formula & system & method & remark & log10 of the reaction probability per collision from the gas (300 °C) \\
\hline
elementary step MoOCl₄* → MoOCl₃* + Cl* on Si-covered Mo(110) with 10.7 preadsorbed Si atoms per nm² & periodic surface cell of 1.12 square nanometres & harmonic transition-state theory on optB88-vdW//rev-vdW-DF2 & the same calculation in rev-vdW-DF2 missed its lab check on clean surfaces' barriers; may be too fast, as any rise to the separated fragments isn't counted & 0.0 \\